Simulation summary

According to SevenNet-l3i5 (machine-learned potential), Cd3ZnS4 (Amm2, no. 38) has an enthalpy of formation of -0.67 eV per atom.